Calculated properties

crystal, symmetry, system, method, result, experimental value
KPbSeI, "R3m, #160", -, PBEsol, low-frequency dielectric constant 14.0, -
lanthanum niobate, "Cmc21, #36", -, r2SCAN, average electronic part of the relative permittivity 5.007; direction-averaged n(0) 2.238, "LaNbO4 (fergusonite, C2/c): refractive index = 2.094 (single crystal, middle principal value)"
GaAlAs2, "P3m1, #156", +0.5% (0001) biaxial strain, PBEsol+D3(BJ), V/N 22.5 Å^3/atom, -
Co2AlGe2, "P-3m1, #164", -2% (0001) biaxial strain, LDA, electronic DOS in a window of about ±0.2 eV centered on the Fermi energy 0.340 states/eV per atom; E_strain 9.250 meV/atom; mean in-plane normal stress in the tension-positive convention -5.766 GPa, -